Calculated properties

compound, symmetry, method, result, observed
Tl2Cu2HfSe4, C2/m, r2SCAN+rVV10, formation energy from the elements -0.8 eV atom⁻¹, -
GaCsSbBr₇, Cm, an optimally tuned hybrid with spin-orbit coupling, calculated bandgap energy 4.6 eV, -
CsSb₂Br₇, I4/mmm, r2SCAN+rVV10, electron effective mass 0.21 m₀, -
TiNi₂Li₂O₅, C2/m, "harmonic phonons (r2SCAN+U, with PBEsol+U's Born charges)", "lowest q = 0 optical phonon wavenumber at the r2SCAN+U level (negative for an unstable mode) 101 cm-1; highest Γ-point phonon frequency without LO-TO splitting (r2SCAN+U) 735 cm-1; lowest phonon frequency at cell-doubling wave vectors (r2SCAN+U, negative if imaginary) 55 cm-1; frequency of the most unstable phonon mode from r²SCAN+U (negative, or 0 if all modes are stable) 0 cm-1; maximum phonon frequency ω_max calculated with r²SCAN+U 759 cm-1; mean phonon wavenumber at the r²SCAN+U level 365 cm-1", -
Pb₂PoSe, R3̄m, r2SCAN meta-GGA, electronic part of the relative permittivity (εel) 25.00, -
Ba₂H₂BrF, P3m1, r2SCAN+rVV10, electron effective mass 1.00 m₀, -
perovskite MgKF₃, Pm3̄m, "a learned potential, Reuss's bound at 300 K, on a structure that the potential relaxed and DFT didn't", MLIP-predicted bulk modulus (Reuss average) at 300 K 74.4 GPa, "bulk modulus = 75.6 GPa (cubic perovskite, 298 K, adiabatic, from single-crystal elastic constants, ultrasonic pulse)"
Pt₃YGe, P4mm, linear response in PBEsol, λ 0.33, -